DFT results

- low-density a-InGaZnO4 (ρ = 4.75 g/cm³), O atom (bonded to 2 Ga and 1 Zn; 3.62 Å from the defect) at an O vacancy (charge +2; the missing O was bonded to 2 Ga and 1 Zn; nearest metals Ga at 2.5 Å, Ga at 2.9 Å, Zn at 3.0 Å, Ga at 3.6 Å and In at 3.8 Å): r²SCAN (remark: such values missed their lab check; a learned potential made the glass) quadrupole coupling C_Q of ¹⁷O 4.74 MHz, field-gradient asymmetry η 0.63
- 0°-aligned WS2 bilayer undergoing interlayer slip from AbA-BcB to AbA-CaC stacking, at +4% biaxial strain, sites lettered from the bottom, anions in capitals: r2SCAN+rVV10 (remark: not checked against measurements) peak interlayer shear stress 453 MPa, 2D elastic constant C11 of one layer 119.6 N/m, 2D elastic constant C12 of one layer 27.4 N/m
- gas-phase reaction Al(CH3)Cl2 → Al(CH3)Cl + Cl: a collision-limit estimate on r2SCAN-D4//PBE0-D3(BJ) with Lindemann falloff (remark: not checked against measurements) log10 of an upper bound on the rate constant in s⁻¹ (300 °C, in 100 Pa of N2) -27.3
- gas-phase reaction Hf(CH3O)(MeCp)2(CH3) + HOSiH2OSiH2OH → Hf(OSiH2OSiH2OH)(CH3O)(MeCp)2 + CH4, second reactant: a molecular model of a pair of neighbouring silanols; surface modeled: silica: PW6B95-D3(BJ)//ωB97X-D3(BJ) (remark: not checked against measurements; a proton relay through the neighboring OH wasn't searched, and can be far lower) activation enthalpy at 298 K (from separated reactants, singlet path) -1.4 kJ/mol
- Al vacancy on Al-terminated D023 Al3Zr(112), ideal cut, lowest-energy termination: RPBE (remark: the same calculation in r2SCAN missed its lab check on pure metals' adatoms; a lower path may exist) migration barrier (across [-110]) 1.34 eV, activation energy of diffusion, formation plus migration (across [-110], stoichiometric crystal at 300 °C) 2.51 eV
- Sc-terminated ScSi(010) with one Si atom 2.1 Å below the surface replaced by Ni, axes c < a < b: r2SCAN+rVV10 on rescaled rev-vdW-DF2 geometries (remark: the same calculation in rev-vdW-DF2 missed its lab check on pure metals) substitution energy (Ni taken from ferromagnetic solid Ni, Si returned to solid Si) 0.67 eV
- reaction TiCpCl3* + H* → TiCpCl2* + HCl* on Al-terminated γ-TiAl(110): harmonic transition-state theory on rev-vdW-DF2 (remark: this method missed its lab check on barriers; probably too high; only an estimate, as no saddle converged) log10 of the forward rate constant in s⁻¹ (200 °C, per site at unit coverages) 4.9, log10 of the forward rate constant in s⁻¹ (300 °C, per site at unit coverages) 6.6, log10 of the forward rate constant in s⁻¹ (400 °C, per site at unit coverages) 7.7, log10 of the backward rate constant in s⁻¹ (300 °C, per site at unit coverages) 13.1
- Mo/N-terminated β-Mo2N(001) with adsorbed CHOH: rev-vdW-DF2 (remark: this method missed its lab check; the program warned about an electronic state; some starts fell apart, so it may be short-lived) formation energy (against CH4(g), H2O(g) and H2(g)) 1.03 eV
- one rhodium atom on an unsupported 1H-MoS2 monolayer with a pair of sulfur vacancies stacked directly above one another in the two faces: rev-vdW-DF2 on r2SCAN+rVV10 geometries (remark: the same calculation in r2SCAN+rVV10 missed its lab check) binding energy (at its deepest site, against the free atom, positive if bound) 4.88 eV, energy relative to the free atom (at the transition state for passing through) -2.20 eV, energy relative to an adatom on the pristine sheet (at its deepest site) -1.60 eV, energy relative to an adatom on the pristine sheet (at the transition state for passing through) 1.08 eV
- Si on Hf's site in a stack of amorphous HfO2 between Pt(111) electrodes, 3.2 Å from the electrode's outer plane at interface 1, in the amorphous HfO2, at a site bonded to 6 O, 9.9×10¹³ per cm²: GGA-PBEsol (remark: one site in one model) number of Bader electrons that the electrode gains from the defect -0.03, Bader charge of the Si atom 3.21 e
- the gas-phase dissociative ionization e⁻ + NiCl2(NHMe2) → NiCl(NHMe2) + Cl⁺ + 2 e⁻: B2GP-PLYP-D3(BJ)//ωB97X-D3(BJ) (remark: not checked against measurements) thermochemical threshold energy at 0 K 15.78 eV
- amorphous HfO2 surface bearing 6.7 OH groups per nm², reaction HfI4 → HfI3* + I*, 1.19 nm² cell, gas at 10 Pa: transition-state theory on r2SCAN+rVV10 (remark: this method missed its lab check on sticking probabilities; one patch of a glass that a learned potential made) log10 of the prefactor of the reaction from the adsorbed state in s⁻¹ (250 °C) 12.1, log10 of the rate constant of the reaction from the adsorbed state in s⁻¹ (250 °C) 5.6